With PET-OMat-S (machine-learned potential), we obtain for cubic PdSiC [No. 216] a lowest zone-center optical phonon frequency (negative if imaginary) of 90.18 cm⁻¹.
Calculations on ScGa3C3 [P-6m2] with DFT (r2SCAN) yield a lowest zone-center optical phonon frequency (negative if imaginary) of 63.36 cm⁻¹.
Calculations on LiAl5S8 [F-43m] with DFT (PBE) yield a lowest zone-center optical phonon frequency (negative if imaginary) of 116.4 cm⁻¹, a mean clamped-ion dielectric constant of 5.925, a static refractive index n(0) averaged over directions of 2.434 and a n$_e$ − n$_o$ of 0.000.
Calculations on rhombohedral Fe$_2$NF [No. 166] with MACE-MPA-0 (machine-learned potential) yield a lowest zone-center optical phonon frequency (negative if imaginary) of -33.77 cm⁻¹.
With SevenNet-l3i5 (machine-learned potential), we obtain for tetragonal Ca$_2$CdZnSe$_4$ [No. 123] a lowest zone-center optical phonon frequency (negative if imaginary) of -124.2 cm⁻¹.
Calculations on rhombohedral aluminium sulfide (Al$_2$S$_3$) [No. 148] with CHGNet 0.3.0 (machine-learned potential) yield a lowest zone-center optical phonon frequency (negative if imaginary) of 69.67 cm⁻¹.
Calculations on tetragonal zirconium silicon sulfide (ZrSiS) [No. 129] with DFT (r2SCAN) yield a lowest zone-center optical phonon frequency (negative if imaginary) of 130.8 cm⁻¹.
With SevenNet-l3i5 (machine-learned potential), we obtain for HfZrGe2O8 [Pmm2] a lowest zone-center optical phonon frequency (negative if imaginary) of -341.0 cm⁻¹.
Calculations on rhombohedral SnSi$_3$ [No. 166] with PET-OMAD-S (machine-learned potential) yield a lowest zone-center optical phonon frequency (negative if imaginary) of -79.26 cm⁻¹.
Calculations on cubic AgAl$_3$ [No. 221] with MACE-MPA-0 (machine-learned potential) yield a lowest zone-center optical phonon frequency (negative if imaginary) of 87.70 cm⁻¹.
Calculations on hcp lithium metal with DFT (r2SCAN) yield a lowest zone-center optical phonon frequency (negative if imaginary) of 122.4 cm⁻¹.
With DFT (r2SCAN), we obtain for monoclinic Mg$_2$HgS$_2$Se [No. 8] a lowest zone-center optical phonon frequency (negative if imaginary) of 39.99 cm⁻¹.
Calculations on cubic perovskite BaMoO$_3$ [No. 221] with DFT (r2SCAN) yield a lowest zone-center optical phonon frequency (negative if imaginary) of 145.1 cm⁻¹.
With DFT (LDA), we obtain for orthorhombic Ag$_5$InSnSb [No. 25] a lowest zone-center optical phonon frequency (negative if imaginary) of 47.55 cm⁻¹.
Calculations on trigonal copper aluminum telluride (CuAlTe$_2$) [No. 156] (at 2 GPa) with DFT (LDA) yield a lowest zone-center optical phonon frequency (negative if imaginary) of 25.40 cm⁻¹.
Calculations on Ba2HgH6 [I4/mmm] with PET-OMAD-S (machine-learned potential) yield a lowest zone-center optical phonon frequency (negative if imaginary) of -196.8 cm⁻¹.
Calculations on wurtzite indium(III) antimonide with DFT (PBE) yield a lowest zone-center optical phonon frequency (negative if imaginary) of 29.99 cm⁻¹.
With PET-MAD-S 1.6 (machine-learned potential), we obtain for monoclinic Pt$_8$Ge$_3$Si$_5$ [No. 6] a lowest zone-center optical phonon frequency (negative if imaginary) of -25.39 cm⁻¹.
Calculations on trigonal GaAlSb$_2$ [No. 156] (-4.5% biaxial strain in the (11-20) plane) with PET-OMat-S (machine-learned potential) yield a lowest zone-center optical phonon frequency (negative if imaginary) of 35.80 cm⁻¹.
With DFT (PBEsol), we obtain for rhombohedral calcium titanium oxide (CaTiO$_3$) [No. 148] a lowest zone-center optical phonon frequency (negative if imaginary) of 187.5 cm⁻¹, a mean clamped-ion dielectric constant of 4.755, a static refractive index n(0) averaged over directions of 2.181 and a n$_e$ − n$_o$ of -0.244. Measurements on CaTiO3 (Pnma) find an electronic permittivity of 6 (square of refractive index). Measurements on CaTiO3 (perovskite, Pnma) find a size of the birefringence of 0.017 (at 589 nm). Measurements on CaTiO3 (perovskite, optically isometric) find a refractive index of 2.38 (at 589 nm, stabilised by a few per cent calcium aluminate in solid solution).
With DFT (PBEsol), we obtain for KAgBr2 [P-3m1] (+1.5% biaxial strain in the (0001) plane, other dimensions held) a lowest zone-center optical phonon frequency (negative if imaginary) of 56.67 cm⁻¹, a mean clamped-ion dielectric constant of 3.799, a static refractive index n(0) averaged over directions of 1.949 and a n$_e$ − n$_o$ of -0.108.
Calculations on CuAu-ordered GaInSb$_2$ with DFT (PBE) yield a lowest zone-center optical phonon frequency (negative if imaginary) of 44.09 cm⁻¹.
Calculations on CuPt-ordered GaAlAs2 [R3m] (+3% uniaxial strain along [0001], other dimensions held) with DFT (PBE) yield a lowest zone-center optical phonon frequency (negative if imaginary) of 69.22 cm⁻¹.
Calculations on cubic SnSi$_7$ [No. 215] (+0.5% biaxial strain in the (001) plane) with MACE-MPA-0 (machine-learned potential) yield a lowest zone-center optical phonon frequency (negative if imaginary) of 106.0 cm⁻¹.
With PET-MAD-S 1.6 (machine-learned potential), we obtain for tetragonal PbSnTe$_2$ [No. 123] a lowest zone-center optical phonon frequency (negative if imaginary) of -46.23 cm⁻¹.
Calculations on hexagonal Na3Sb [P63/mmc] with WC yield a lowest zone-center optical phonon frequency (negative if imaginary) of 50.32 cm⁻¹.
With DFT (LDA), we obtain for cubic Cd$_2$AuAg [No. 225] (on the lattice of Mg2AuAg) a lowest zone-center optical phonon frequency (negative if imaginary) of 104.3 cm⁻¹.
With DFT (PBE), we obtain for Mg5S3Te2 [R3m] a lowest zone-center optical phonon frequency (negative if imaginary) of 29.19 cm⁻¹.
With DFT (PBEsol), we obtain for tetragonal TaNbC$_2$ [No. 123] a lowest zone-center optical phonon frequency (negative if imaginary) of 180.7 cm⁻¹.
Calculations on β-hafnium nitride iodide with PBE+D3(BJ) yield a lowest zone-center optical phonon frequency (negative if imaginary) of 63.66 cm⁻¹.
Calculations on monoclinic PbGeI$_4$ [No. 12] with PET-OMat-S (machine-learned potential) yield a lowest zone-center optical phonon frequency (negative if imaginary) of -85.06 cm⁻¹.
Calculations on tetragonal ScInN$_2$ [No. 123] (-0.5% uniaxial strain along [100]) with DFT (PBEsol) yield a lowest zone-center optical phonon frequency (negative if imaginary) of 151.3 cm⁻¹.